compound & theory & remark & result \\
\hline
amorphous B47N29Si24 at 2.443 g/cm³ & r²SCAN+rVV10 & a learned potential made the glass & specific heat capacity in the harmonic approximation at 500 K 1.18 kJ/(kg K); specific heat capacity in the harmonic approximation at 600 K 1.27 kJ/(kg K) \\
amorphous Nb2O5-doped Al2O3 (21 mol% Nb2O5) & r²SCAN+rVV10 & a learned potential made the glass & specific heat capacity in the harmonic approximation at 100 K 0.202 kJ/(kg K); specific heat capacity in the harmonic approximation at 150 K 0.349 kJ/(kg K); specific heat capacity in the harmonic approximation at 200 K 0.476 kJ/(kg K); specific heat capacity in the harmonic approximation at 250 K 0.579 kJ/(kg K); specific heat capacity in the harmonic approximation at 300 K 0.660 kJ/(kg K); specific heat capacity in the harmonic approximation at 400 K 0.770 kJ/(kg K) \\
amorphous HfO2-Y2O3-Al2O3-TiO2 (14.5 mol% Y2O3, 13.3 mol% TiO2 and 6.7 mol% Al2O3, balance HfO2) & r²SCAN+rVV10 & a learned potential made the glass & specific heat capacity in the harmonic approximation at 100 K 0.138 kJ/(kg K); specific heat capacity in the harmonic approximation at 150 K 0.211 kJ/(kg K); specific heat capacity in the harmonic approximation at 200 K 0.268 kJ/(kg K); specific heat capacity in the harmonic approximation at 250 K 0.311 kJ/(kg K); specific heat capacity in the harmonic approximation at 300 K 0.342 kJ/(kg K); specific heat capacity in the harmonic approximation at 400 K 0.382 kJ/(kg K) \\
Fe72B20Co8 glass & r²SCAN & a learned potential made the glass & specific heat capacity in the harmonic approximation at 500 K 0.499 kJ/(kg K); specific heat capacity in the harmonic approximation at 600 K 0.508 kJ/(kg K) \\
amorphous Zn0.58In0.23Sn0.19O1.305 & r²SCAN+rVV10 & a learned potential made the glass & specific heat capacity in the harmonic approximation at 500 K 0.486 kJ/(kg K); specific heat capacity in the harmonic approximation at 600 K 0.500 kJ/(kg K) \\
amorphous Co68P19W13 & r²SCAN & a learned potential made the glass & specific heat capacity in the harmonic approximation at 100 K 0.183 kJ/(kg K); specific heat capacity in the harmonic approximation at 150 K 0.251 kJ/(kg K); specific heat capacity in the harmonic approximation at 200 K 0.288 kJ/(kg K); specific heat capacity in the harmonic approximation at 250 K 0.309 kJ/(kg K); specific heat capacity in the harmonic approximation at 300 K 0.322 kJ/(kg K); specific heat capacity in the harmonic approximation at 400 K 0.336 kJ/(kg K) \\
amorphous Hf66Ta21Si13 oxide & r²SCAN+rVV10 & a learned potential made the glass & specific heat capacity in the harmonic approximation at 500 K 0.351 kJ/(kg K); specific heat capacity in the harmonic approximation at 600 K 0.364 kJ/(kg K) \\
amorphous Te40Si37Se23 & r²SCAN+rVV10 & a learned potential made the glass & specific heat capacity in the harmonic approximation at 100 K 0.189 kJ/(kg K); specific heat capacity in the harmonic approximation at 150 K 0.230 kJ/(kg K); specific heat capacity in the harmonic approximation at 200 K 0.256 kJ/(kg K); specific heat capacity in the harmonic approximation at 250 K 0.273 kJ/(kg K); specific heat capacity in the harmonic approximation at 300 K 0.283 kJ/(kg K); specific heat capacity in the harmonic approximation at 400 K 0.295 kJ/(kg K) \\
amorphous ZrO2-BaO-TiO2 (33 mol% BaO and 10 mol% TiO2, balance ZrO2) & r²SCAN+rVV10 & a learned potential made the glass & specific heat capacity in the harmonic approximation at 500 K 0.469 kJ/(kg K); specific heat capacity in the harmonic approximation at 600 K 0.483 kJ/(kg K) \\
amorphous Ta2O5-TiO2-SiO2 (37 mol% Ta2O5 and 13.7 mol% SiO2, balance TiO2) & r²SCAN+rVV10 & a learned potential made the glass & specific heat capacity in the harmonic approximation at 100 K 0.150 kJ/(kg K); specific heat capacity in the harmonic approximation at 150 K 0.230 kJ/(kg K); specific heat capacity in the harmonic approximation at 200 K 0.294 kJ/(kg K); specific heat capacity in the harmonic approximation at 250 K 0.343 kJ/(kg K); specific heat capacity in the harmonic approximation at 300 K 0.380 kJ/(kg K); specific heat capacity in the harmonic approximation at 400 K 0.429 kJ/(kg K) \\
amorphous Si95Ca5 oxide & r²SCAN+rVV10 & a learned potential made the glass & specific heat capacity in the harmonic approximation at 500 K 0.963 kJ/(kg K); specific heat capacity in the harmonic approximation at 600 K 1.03 kJ/(kg K) \\
amorphous HfO2-Al2O3-ZrO2 (34.5 mol% ZrO2 and 19 mol% Al2O3, balance HfO2) & r²SCAN+rVV10 & a learned potential made the glass & specific heat capacity in the harmonic approximation at 500 K 0.463 kJ/(kg K); specific heat capacity in the harmonic approximation at 600 K 0.481 kJ/(kg K) \\